First-principles data

- LaScAu4In2 (space group R-3m): r2SCAN meta-GGA V/N 21.4 Å3/atom
- Y4PdPSe2 (space group P2/m): r2SCAN meta-GGA V/N 23.9 Å3/atom
- C13H11N3O2S (space group P-1): r2SCAN+rVV10 V/N 9.8 Å3/atom
- InAlS2 (space group C2/c): r2SCAN+rVV10 V/N 23.8 Å3/atom
- LaEuPt2Ge4 (space group Amm2): r2SCAN meta-GGA V/N 21.0 Å3/atom
- C19H17NS (space group P-1): r2SCAN+rVV10 V/N 9.2 Å3/atom
- K3CaHAs2O8 (space group C2/m): r2SCAN meta-GGA V/N 15.1 Å3/atom
- TlCuHgS2 (space group P2/c): r2SCAN+rVV10 V/N 24.1 Å3/atom